Calculated properties

| Crystal | System | Functional | Remark | Quadrupole coupling C_Q of ¹⁷O [MHz] |
|---|---|---|---|---|
| non-crystalline Ga-Zn oxide of metal composition Ga:Zn = 1:1 | O atom (bonded to 2 Ga and 2 Zn; 3.90 Å from the defect) at interstitial H (charge -1; as a hydroxyl; nearest metals Ga at 2.2 Å, Ga at 2.4 Å, Zn at 2.4 Å, Zn at 2.6 Å and Zn at 2.7 Å) | HSE06 on r2SCAN geometries | such values missed their lab check; a learned potential made the glass; metals trap two of the electrons, and in HSE06 such forms are almost never as stable as charge +1; includes a lasting rearrangement of the glass; the sign means little, as η is near 1 | 2.74 |